Within r2SCAN, Al$_3$Zr$_5$ (I4/mcm, #140) (-0.75% uniaxial strain along [001]) is found to have a mean lateral strain ε$_{lat}$ of 0.170 %.
Sn$_2$FeBa$_3$O$_9$ (P$\bar{3}$m1, #164) (-0.8% uniaxial strain along [11-20]) was studied in r2SCAN, where its mean lateral strain ε$_{lat}$ equals 0.244 %.
Within r2SCAN, rutile VO2 (P42/mnm) (-1.5% uniaxial strain along [110]) is found to have a mean lateral strain ε$_{lat}$ of 0.240 %.
Within HSE06+D3, Sb$_2$Se$_2$Te (R$\bar{3}$m, #166) (-1% uniaxial strain along [11-20]) is found to have a mean lateral strain ε$_{lat}$ of 0.329 %.
Within r2SCAN, HfCe$_2$O$_6$ (P$\bar{3}$m1, #164) (-2% uniaxial strain along [0001]) is found to have a mean lateral strain ε$_{lat}$ of 0.730 %.
Ti2AlC MAX phase (P63/mmc) (-2% uniaxial strain along [0001]) was studied in r2SCAN, where its mean lateral strain ε$_{lat}$ equals 0.343 %.
Sn$_2$CuO$_3$ (P4mm, #99) (-1.5% uniaxial strain along [110]) was studied in r2SCAN+D3(BJ), where its mean lateral strain ε$_{lat}$ equals 0.420 %.
PtSnS$_4$ (P$\bar{4}$m2, #115) (+1% uniaxial strain along [001]) was studied in HSE06, where its mean lateral strain ε$_{lat}$ equals -0.272 %.
Within r2SCAN, Ba2Pt3CuSn4 (P-4m2) (+4.5% uniaxial strain along [001]) is found to have a mean lateral strain ε$_{lat}$ of -1.528 %.
Within r2SCAN+D3(BJ), AlGa$_7$Te$_2$Se$_6$ (P3m1, #156) (-1% uniaxial strain along [1-100]) is found to have a mean lateral strain ε$_{lat}$ of 0.247 %.
Cd$_2$BaLi$_2$Ge$_2$ (R$\bar{3}$m, #166) (-2% uniaxial strain along [1-100]) was studied in PBEsol, where its mean lateral strain ε$_{lat}$ equals 0.515 %.
Within HSE06, In4Ga3AlAs8 (P-4m2) (+3% uniaxial strain along [110]) is found to have a mean lateral strain ε$_{lat}$ of -0.987 %.
Within r2SCAN, Pb$_3$MgS$_2$SeTe (I4mm, #107) (+1.6% uniaxial strain along [110]) is found to have a mean lateral strain ε$_{lat}$ of -0.535 %.
Within r2SCAN, B2Al2NP3 (P3m1) (+0.5% uniaxial strain along [11-20]) is found to have a mean lateral strain ε$_{lat}$ of -0.077 %.
Ti$_2$Se$_3$Te (P$\bar{6}$m2, #187) (-1.2% uniaxial strain along [0001]) was studied in r2SCAN+D3(BJ), where its mean lateral strain ε$_{lat}$ equals 0.138 %.
Within r2SCAN, Na4UO5 (I4/m) (+2.25% uniaxial strain along [001]) is found to have a mean lateral strain ε$_{lat}$ of -0.752 %.
GeBi2Te4 (R-3m) (-2.4% uniaxial strain along [11-20]) was studied in r2SCAN+rVV10, where its mean lateral strain ε$_{lat}$ equals 0.755 %.
Within r2SCAN, InRh$_6$Ir (P4/mmm, #123) (+1.5% uniaxial strain along [001]) is found to have a mean lateral strain ε$_{lat}$ of -0.451 %.
alpha-Zn$_3$P$_2$ (P4$_2$/nmc, #137) (+1.2% uniaxial strain along [001]) was studied in r2SCAN, where its mean lateral strain ε$_{lat}$ equals -0.352 %.
Within PBEsol, TaScBa$_2$O$_6$ (P4/mmm, #123) (-0.5% uniaxial strain along [001]) is found to have a mean lateral strain ε$_{lat}$ of 0.097 %.
VZnGa2 (I-4m2) (-1.2% uniaxial strain along [001]) was studied in r2SCAN, where its mean lateral strain ε$_{lat}$ equals 0.211 %.
TiHfP (P$\bar{6}$2m, #189) (-0.5% uniaxial strain along [11-20]) was studied in r2SCAN, where its mean lateral strain ε$_{lat}$ equals 0.134 %.
1T-SiTe2 (P-3m1) (+1.2% uniaxial strain along [1-100]) was studied in r2SCAN+D3(BJ), where its mean lateral strain ε$_{lat}$ equals -0.425 %.
Within r2SCAN, In$_2$AgAuNi (P3m1, #156) (-3% uniaxial strain along [11-20]) is found to have a mean lateral strain ε$_{lat}$ of 1.474 %.